First-principles data

hexagonal GaN, pair made of Ga-site Be and N-site As (BeGa–AsN), charge +1, Cs symmetry, local vibrational mode: the 5th highest of 7, in a phonon gap; DFT (r2SCAN) (remark: the structure may be metastable in r2SCAN; the structure changed as it relaxed); mode kinetic energy fraction on N at 1.71 Å from the defect's Be 0.40; KE(N)/KE(mode) for N at 1.70 Å from defect Be (higher ratio of 2 such atoms) 0.18; KE(defect Be)/KE(mode) 0.12; fraction of the mode's kinetic energy on an N atom 1.70 Å from the defect's Be (smaller fraction of 2 such atoms) 0.09; kinetic energy fraction of the mode localized on a Ga atom near the defect 0.03